AuPtPd₂Sc₄ (R-3m) by r2SCAN → reflectance (450 nm) 19 %, reflectance (550 nm) 39 %, reflectance (633 nm) 60 %, reflectance (650 nm) 62 %
La2MgRh3Sn4 (P-4m2) by r2SCAN → reflectance (450 nm) 39 %, reflectance (550 nm) 47 %, reflectance (633 nm) 46 %, reflectance (650 nm) 48 %
NdIr3B2 (P6/mmm) by r2SCAN → reflectance (450 nm) 46 %, reflectance (550 nm) 55 %, reflectance (633 nm) 57 %, reflectance (650 nm) 56 %
Fe6Zn2B (Fm-3m) by r2SCAN → reflectance (450 nm) 47 %, reflectance (550 nm) 59 %, reflectance (633 nm) 61 %, reflectance (650 nm) 62 %
Pd₆MnGe (P4/mmm) by r2SCAN → reflectance (450 nm) 61 %, reflectance (550 nm) 61 %, reflectance (633 nm) 58 %, reflectance (650 nm) 58 %
Sr3Pt7Zn2 (R-3m) by r2SCAN → reflectance (450 nm) 55 %, reflectance (550 nm) 57 %, reflectance (633 nm) 60 %, reflectance (650 nm) 60 %
Pt₂Ge₃ (P2₁/m) by r2SCAN → reflectance (450 nm) 53 %, reflectance (550 nm) 54 %, reflectance (633 nm) 56 %, reflectance (650 nm) 57 %
ordered CaGa₁.₅Al₂.₅ (P-4m2) by r2SCAN → reflectance (450 nm) 64 %, reflectance (550 nm) 60 %, reflectance (633 nm) 60 %, reflectance (650 nm) 59 %